First-principles data

crystal & space group & system & method & remark & result \\
\hline
ceria (CeO$_2$) & - & +4.5% shear strain between [001] and [110] & DFT (r2SCAN) & - & strain-induced change in total energy 4.693 meV atom⁻¹; σ$_{shear}$ 2.493 GPa \\
PtLi$_2$K$_2$O$_4$ & C2/m, No. 12 & +1% uniaxial strain along [001] & MACE-MPA-0 (machine-learned potential) & - & strain-induced change in total energy 0.292 meV atom⁻¹; stress along the uniaxial loading direction (positive for tension) 0.723 GPa \\
β-SiC & - & +0.5% biaxial strain in the (110) plane & PBEsol+D3 & - & strain-induced change in total energy 0.925 meV atom⁻¹; mean in-plane stress (negative in compression) 2.793 GPa \\
AlSb & F-43m & -2% biaxial strain in the (111) plane & PET-OMat-S+D3(BJ) (machine-learned potential) & - & strain-induced change in total energy 8.591 meV atom⁻¹; mean in-plane stress (negative in compression) -2.441 GPa \\
Li4OBr2 & I4/mmm & +2.25% uniaxial strain along [110] & PBEsol+D3 & - & strain-induced change in total energy 1.587 meV atom⁻¹; stress along the uniaxial loading direction (positive for tension) 1.580 GPa \\
Li2CdSnBr6 & R3 & +0.75% biaxial strain in the (10-10) plane & rev-vdW-DF2 & - & strain-induced change in total energy 0.350 meV atom⁻¹; mean in-plane stress (negative in compression) 0.271 GPa \\
V$_2$SrO$_6$ & C2/m, No. 12 & +2.4% biaxial strain in the (010) plane & DFT (r2SCAN) & - & strain-induced change in total energy 3.393 meV atom⁻¹ \\
Rb3Al2GaBi3H3 & R3 & +1% uniaxial strain along [1-100] & SevenNet-0+D3(BJ) (machine-learned potential) & - & strain-induced change in total energy 0.193 meV atom⁻¹; stress along the uniaxial loading direction (positive for tension) 0.220 GPa \\
wurtzite ZnTe & P63mc & +3.6% shear strain between [11-20] and [0001] & MS0 & - & strain-induced change in total energy 1.303 meV atom⁻¹; σ$_{shear}$ 0.739 GPa \\
AgPdLu$_2$ & P4/mmm, No. 123 & +1% uniaxial strain along [110] & DFT (PBEsol) & - & strain-induced change in total energy 0.606 meV atom⁻¹; stress along the uniaxial loading direction (positive for tension) 1.042 GPa \\
YNaAs$_2$O$_7$ & C2, No. 5 & +2% uniaxial strain along [100], other dimensions held & DFT (r2SCAN) & - & strain-induced change in total energy 2.136 meV atom⁻¹; stress along the uniaxial loading direction (positive for tension) 2.350 GPa \\
PdCsBr$_3$ & C2/m, No. 12 & +3% biaxial strain in the (100) plane & DFT (r2SCAN) & - & strain-induced change in total energy 2.228 meV atom⁻¹; mean in-plane stress (negative in compression) 0.291 GPa \\
ordered Ga$_{0.5}$Al$_{0.5}$N & P4/nmm, No. 129 & +1.5% shear strain between [110] and [001] & DFT (r2SCAN) & - & strain-induced change in total energy 1.739 meV atom⁻¹; σ$_{shear}$ 4.087 GPa \\
TiHfN$_2$S & I4mm, No. 107 & -1% biaxial strain in the (001) plane & MS0 & - & strain-induced change in total energy 3.118 meV atom⁻¹; mean in-plane stress (negative in compression) -2.367 GPa \\
Al$_3$AsSb$_2$ & I$\bar{4}$m2, No. 119 & +1.5% uniaxial strain along [001] & PBEsol+D3(BJ) & - & strain-induced change in total energy 1.063 meV atom⁻¹; stress along the uniaxial loading direction (positive for tension) 0.883 GPa \\
wurtzite ZnSe & P6$_3$mc, No. 186 & -4.5% biaxial strain in the (10-10) plane, other dimensions held & DFT (PBEsol) & - & strain-induced change in total energy 49.04 meV atom⁻¹; mean in-plane stress (negative in compression) -8.332 GPa \\
HP-Bi$_2$O$_3$ & - & +1.6% biaxial strain in the (10-10) plane, other dimensions held & DFT (PBEsol) & - & strain-induced change in total energy 2.599 meV atom⁻¹; mean in-plane stress (negative in compression) 1.598 GPa \\
CuAlSnSe4 & I-4 & -1% biaxial strain in the (001) plane & LAK & - & strain-induced change in total energy 1.082 meV atom⁻¹; mean in-plane stress (negative in compression) -0.571 GPa \\
SnPb$_4$STe$_4$ & R$\bar{3}$m, No. 166 & +1% biaxial strain in the (10-10) plane & PET-OMAD-S (machine-learned potential) & - & strain-induced change in total energy 0.927 meV atom⁻¹; mean in-plane stress (negative in compression) 0.477 GPa \\
BaO$_2$ & Cmcm, No. 63 & -3.6% uniaxial strain along [010], other dimensions held & GAM & doubtful: it relaxed to a cell whose proportions differ from the given one's by over 8% & strain-induced change in total energy 4.960 meV atom⁻¹; stress along the uniaxial loading direction (positive for tension) -1.755 GPa \\
InRb$_2$CsBr$_4$ & P2/m, No. 10 & +3.6% uniaxial strain along [010], other dimensions held & DFT (PBEsol) & - & strain-induced change in total energy 3.545 meV atom⁻¹; stress along the uniaxial loading direction (positive for tension) 0.758 GPa \\
Mo$_2$Si & I4/mcm, No. 140 & +5.4% shear strain between [100] and [001] & PET-OMAD-S (machine-learned potential) & - & strain-induced change in total energy 17.61 meV atom⁻¹; σ$_{shear}$ 7.360 GPa \\
V$_2$Ca$_2$O$_7$ & P$\bar{1}$, No. 2 & +1.5% uniaxial strain along [010] & DFT (r2SCAN) & - & strain-induced change in total energy 1.101 meV atom⁻¹; stress along the uniaxial loading direction (positive for tension) 1.774 GPa \\
graphite (C) & P6$_3$/mmc, No. 194 & +1.2% shear strain between [11-20] and [0001] & r²SCAN+rVV10 & - & strain-induced change in total energy 0.020 meV atom⁻¹; σ$_{shear}$ 0.063 GPa \\
ordered Mg$_{0.5}$Zn$_{0.5}$O & Pmmn, No. 59 & +1.5% biaxial strain in the (100) plane & PET-OMat-S (machine-learned potential) & - & strain-induced change in total energy 4.290 meV atom⁻¹; mean in-plane stress (negative in compression) 4.608 GPa \\
SrRbCO$_3$F & P$\bar{6}$m2, No. 187 & +2% biaxial strain in the (10-10) plane, other dimensions held & DFT (r2SCAN) & - & strain-induced change in total energy 4.603 meV atom⁻¹; mean in-plane stress (negative in compression) 2.092 GPa \\
HgCs$_2$GeSe$_4$ & I$\bar{4}$2m, No. 121 & -1.2% uniaxial strain along [110] & r²SCAN+rVV10+SOC & - & strain-induced change in total energy 0.262 meV atom⁻¹; stress along the uniaxial loading direction (positive for tension) -0.220 GPa \\
ordered Cd$_{0.2}$Zn$_{0.8}$Se & R3m, No. 160 & -2.25% biaxial strain in the (0001) plane & vdW-DF2 & - & strain-induced change in total energy 8.314 meV atom⁻¹; mean in-plane stress (negative in compression) -2.203 GPa \\
SnPbS$_2$ & R$\bar{3}$m, No. 166 & +1.5% biaxial strain in the (0001) plane, other dimensions held & DFT (r2SCAN) & - & strain-induced change in total energy 4.369 meV atom⁻¹; mean in-plane stress (negative in compression) 1.835 GPa \\
SnAu$_2$Sb & R$\bar{3}$m, No. 166 & +1.5% biaxial strain in the (11-20) plane, other dimensions held & PET-OMat-S (machine-learned potential) & - & strain-induced change in total energy 4.689 meV atom⁻¹; mean in-plane stress (negative in compression) 2.014 GPa \\
GaInSTe$_2$ & Cc, No. 9 & -1.5% biaxial strain in the (001) plane & r²SCAN+D3(BJ)-ATM & - & strain-induced change in total energy 2.905 meV atom⁻¹; mean in-plane stress (negative in compression) -1.053 GPa \\
CuAu-ordered CuInS2 & P-4m2 & -1% biaxial strain in the (001) plane & PET-MAD-S 1.6+D3(BJ) (machine-learned potential) & - & strain-induced change in total energy 0.907 meV atom⁻¹; mean in-plane stress (negative in compression) -0.698 GPa \\